Simulation summary

| compound | symmetry | theory | interband ε2 (0.5 eV) | interband ε2 (0.75 eV) | interband ε2 (1 eV) | interband ε2 (1.25 eV) | interband ε2 (1.5 eV) | interband ε2 (2 eV) |
|---|---|---|---|---|---|---|---|---|
| ZnIn2Ga | P4/mmm, tetragonal | r²SCAN | 175 | 92 | 64 | 42 | 28 | 13 |
| Sr2Ag3ZnSn4 | P-4m2, tetragonal | r²SCAN | 65 | 29 | 19 | 17 | 10 | 11 |